With PBEsol, we obtain for LiCaGa<sub>2</sub> (space group #216) a formation energy from the elements of -0.28 eV per atom.